First-principles data

amorphous mixed oxide of indium, gallium and zinc in the atomic proportions 5:1:6, Zn atom (bonded to 4 O at 1.92 to 2.10 Å), quenched sample no. 5, free of defects | DFT (r2SCAN) (remark: such values missed their lab check; a learned potential made the glass) | nuclear quadrupole coupling constant C_Q of ⁶⁷Zn: -24.7 MHz | η (EFG): 0.54
amorphous In-Ga-Zn oxide (In:Ga:Zn = 1:1:4), Zn atom (neighbours O at 1.96, 2.04, 2.04 and 2.50 Å; H at 1.68 Å; nearest metal Zn at 2.94 Å; 1.68 Å from the defect) at an O vacancy holding two H (charge 0; as two H on metals; the missing O was bonded to 2 In and 2 Zn; nearest metals In at 2.0 Å, Zn at 2.1 Å, Zn at 2.2 Å, In at 2.9 Å and Ga at 3.1 Å) | HSE06 on r²SCAN geometries (remark: such values missed their lab check; a learned potential made the glass) | nuclear quadrupole coupling constant C_Q of ⁶⁷Zn: -14.9 MHz | η (EFG): 0.30
amorphous In-Zn mixed oxide with a molar In-to-Zn ratio of 1:3, Zn atom (bonded to 4 O; 2.46 Å from the defect) at an O vacancy with one H 3.0 Å away (charge -1; as H on metal; the missing O was bonded to 1 In and 3 Zn; the metals nearest to the vacant site are Zn at 1.4 Å, Zn at 1.5 Å, In at 2.1 Å, Zn at 2.5 Å and Zn at 3.2 Å) | HSE06 on r²SCAN geometries (remark: such values missed their lab check; a learned potential made the glass; it may ionize in a larger cell; metals trap two of the electrons, and in HSE06 such forms are almost never as stable as charge +1; the sign means little, as η is near 1) | nuclear quadrupole coupling constant C_Q of ⁶⁷Zn: -25.0 MHz
amorphous Ga-Zn mixed oxide with a molar Ga-to-Zn ratio of 1:2, Zn atom (bonded to 4 O; 3.38 Å from the defect) at an O vacancy holding two H (charge +2; as one H on metal and a hydroxyl; the missing O was bonded to 1 Ga and 3 Zn; nearest metals Ga at 1.7 Å, Zn at 2.1 Å, Zn at 2.3 Å, Zn at 2.9 Å and Ga at 3.4 Å) | HSE06 on r²SCAN geometries (remark: such values missed their lab check; a learned potential made the glass) | nuclear quadrupole coupling constant C_Q of ⁶⁷Zn: 21.2 MHz